{"formula": "InPd3Sn4Sr2", "sg": "P-4m2, no. 115", "xc": "DFT-r2SCAN", "partial DOS of Sr 4d states at EF per eV and Sr atom": 0.35, "partial DOS of Pd 4d states at EF per eV and Pd atom": 0.25, "partial DOS of In 5s states at EF per eV and In atom": 0.028, "partial DOS of In 5p states at EF per eV and In atom": 0.18, "partial DOS of Sn 5s states at EF per eV and Sn atom": 0.060, "partial DOS of Sn 5p states at EF per eV and Sn atom": 0.47}
{"formula": "ZnGa2Sn", "sg": "Cmcm", "xc": "DFT-r2SCAN", "partial DOS of Zn 3d states at EF per eV and Zn atom": 0.010, "partial DOS of Ga 4s states at EF per eV and Ga atom": 0.082, "partial DOS of Ga 4p states at EF per eV and Ga atom": 0.27, "partial DOS of Sn 5s states at EF per eV and Sn atom": 0.079, "partial DOS of Sn 5p states at EF per eV and Sn atom": 0.31}
{"formula": "Au6SrZn", "sg": "P4/mmm, no. 123", "xc": "DFT-r2SCAN", "partial DOS of Sr 4d states at EF per eV and Sr atom": 0.44, "partial DOS of Au 5d states at EF per eV and Au atom": 0.094, "partial DOS of Zn 3d states at EF per eV and Zn atom": 0.006}
{"formula": "MgNiSn3", "sg": "Cmmm", "xc": "DFT-r2SCAN", "partial DOS of Ni 3d states at EF per eV and Ni atom": 0.37, "partial DOS of Sn 5s states at EF per eV and Sn atom": 0.052, "partial DOS of Sn 5p states at EF per eV and Sn atom": 0.29}
{"formula": "Sr3Rh4Si4", "sg": "Immm", "xc": "DFT-r2SCAN", "partial DOS of Sr 4d states at EF per eV and Sr atom": 0.22, "partial DOS of Rh 4d states at EF per eV and Rh atom": 0.29, "partial DOS of Si 3p states at EF per eV and Si atom": 0.33}
{"formula": "Ni6IrZn5", "sg": "Immm", "xc": "DFT-r2SCAN", "partial DOS of Ni 3d states at EF per eV and Ni atom": 0.76, "partial DOS of Ir 5d states at EF per eV and Ir atom": 1.60, "partial DOS of Zn 3d states at EF per eV and Zn atom": 0.014}
{"formula": "Ca3Pd3In", "sg": "Cmcm", "xc": "DFT-r2SCAN", "partial DOS of Ca 3d states at EF per eV and Ca atom": 0.30, "partial DOS of Pd 4d states at EF per eV and Pd atom": 0.17, "partial DOS of In 5s states at EF per eV and In atom": 0.067, "partial DOS of In 5p states at EF per eV and In atom": 0.73}
{"formula": "AgPb2MnCl8", "sg": "P2/m", "xc": "r2SCAN+U+rVV10", "partial DOS of Ag 4d states at EF per eV and Ag atom": 0.95, "partial DOS of Pb 6s states at EF per eV and Pb atom": 0.15, "partial DOS of Pb 6p states at EF per eV and Pb atom": 0.026, "partial DOS of Mn 3d states at EF per eV and Mn atom": 0.32, "partial DOS of Cl 3p states at EF per eV and Cl atom": 0.31}
{"formula": "CrRh3", "sg": "Pmmn", "xc": "DFT-r2SCAN", "partial DOS of Cr 3d states at EF per eV and Cr atom": 1.03, "partial DOS of Rh 4d states at EF per eV and Rh atom": 1.03}
{"formula": "RuTcTi2", "sg": "Fm-3m, no. 225", "xc": "DFT-r2SCAN", "partial DOS of Ti 3d states at EF per eV and Ti atom": 0.38, "partial DOS of Tc 4d states at EF per eV and Tc atom": 0.79, "partial DOS of Ru 4d states at EF per eV and Ru atom": 0.62}
{"formula": "Cu6TiGeSe8", "sg": "F-43m", "xc": "DFT-r2SCAN", "partial DOS of Cu 3d states at EF per eV and Cu atom": 0.87, "partial DOS of Ti 3d states at EF per eV and Ti atom": 0.66, "partial DOS of Ge 4s states at EF per eV and Ge atom": 0.010, "partial DOS of Ge 4p states at EF per eV and Ge atom": 0.032, "partial DOS of Se 4p states at EF per eV and Se atom": 0.90}
{"formula": "C2SiV3", "sg": "P63/mmc, no. 194", "xc": "DFT-r2SCAN", "partial DOS of V 3d states at EF per eV and V atom": 1.07, "partial DOS of Si 3p states at EF per eV and Si atom": 0.24, "partial DOS of C 2p states at EF per eV and C atom": 0.13}
{"formula": "Ba2Ge5Zn3", "sg": "Ibam, no. 72", "xc": "DFT-r2SCAN", "partial DOS of Ba 5d states at EF per eV and Ba atom": 0.20, "partial DOS of Zn 3d states at EF per eV and Zn atom": 0.013, "partial DOS of Ge 4s states at EF per eV and Ge atom": 0.058, "partial DOS of Ge 4p states at EF per eV and Ge atom": 0.35}
{"formula": "Rh5ScY4", "sg": "P4/mmm, no. 123", "xc": "DFT-r2SCAN", "partial DOS of Y 4d states at EF per eV and Y atom": 0.29, "partial DOS of Sc 3d states at EF per eV and Sc atom": 0.30, "partial DOS of Rh 4d states at EF per eV and Rh atom": 0.38}
{"formula": "NiRuSb6", "sg": "C2/m, no. 12", "xc": "DFT-r2SCAN", "partial DOS of Ni 3d states at EF per eV and Ni atom": 0.022, "partial DOS of Ru 4d states at EF per eV and Ru atom": 0.013, "partial DOS of Sb 5s states at EF per eV and Sb atom": 0.002, "partial DOS of Sb 5p states at EF per eV and Sb atom": 0.010}
{"formula": "C3RuSc2W", "sg": "Cm, no. 8", "xc": "DFT-r2SCAN", "partial DOS of Sc 3d states at EF per eV and Sc atom": 0.39, "partial DOS of W 5d states at EF per eV and W atom": 0.47, "partial DOS of Ru 4d states at EF per eV and Ru atom": 0.57, "partial DOS of C 2p states at EF per eV and C atom": 0.14}
{"formula": "Y2Ti4Al3N3", "sg": "C2/c", "xc": "DFT-r2SCAN", "partial DOS of Y 4d states at EF per eV and Y atom": 0.66, "partial DOS of Ti 3d states at EF per eV and Ti atom": 0.88, "partial DOS of Al 3p states at EF per eV and Al atom": 0.17, "partial DOS of N 2p states at EF per eV and N atom": 0.053}
{"formula": "Hf3Pd4Sc", "sg": "Pm, no. 6", "xc": "DFT-r2SCAN", "partial DOS of Sc 3d states at EF per eV and Sc atom": 0.91, "partial DOS of Hf 5d states at EF per eV and Hf atom": 1.08, "partial DOS of Pd 4d states at EF per eV and Pd atom": 0.13}
{"formula": "MgRhBi", "sg": "F-43m", "xc": "DFT-r2SCAN", "partial DOS of Rh 4d states at EF per eV and Rh atom": 0.76, "partial DOS of Bi 6s states at EF per eV and Bi atom": 0.065, "partial DOS of Bi 6p states at EF per eV and Bi atom": 0.68}
{"formula": "MgPd6Cu2", "sg": "P42/mnm", "xc": "DFT-r2SCAN", "partial DOS of Pd 4d states at EF per eV and Pd atom": 0.73, "partial DOS of Cu 3d states at EF per eV and Cu atom": 0.26}
{"formula": "Au4GaSc5", "sg": "P4/mmm, no. 123", "xc": "DFT-r2SCAN", "partial DOS of Sc 3d states at EF per eV and Sc atom": 0.76, "partial DOS of Au 5d states at EF per eV and Au atom": 0.094, "partial DOS of Ga 4s states at EF per eV and Ga atom": 0.025, "partial DOS of Ga 4p states at EF per eV and Ga atom": 0.26}
{"formula": "As5Rh6Sr3", "sg": "Pmmn, no. 59", "xc": "DFT-r2SCAN", "partial DOS of Sr 4d states at EF per eV and Sr atom": 0.24, "partial DOS of Rh 4d states at EF per eV and Rh atom": 0.54, "partial DOS of As 4s states at EF per eV and As atom": 0.018, "partial DOS of As 4p states at EF per eV and As atom": 0.27}
{"formula": "AuCoIr2La6", "sg": "R3, no. 146", "xc": "DFT-r2SCAN", "partial DOS of La 5d states at EF per eV and La atom": 0.73, "partial DOS of La 4f states at EF per eV and La atom": 0.073, "partial DOS of Co 3d states at EF per eV and Co atom": 0.33, "partial DOS of Ir 5d states at EF per eV and Ir atom": 0.15, "partial DOS of Au 5d states at EF per eV and Au atom": 0.047}
{"formula": "TiNbTe4", "sg": "P2/m", "xc": "r2SCAN+rVV10", "partial DOS of Ti 3d states at EF per eV and Ti atom": 1.13, "partial DOS of Nb 4d states at EF per eV and Nb atom": 1.37, "partial DOS of Te 5s states at EF per eV and Te atom": 0.006, "partial DOS of Te 5p states at EF per eV and Te atom": 0.20}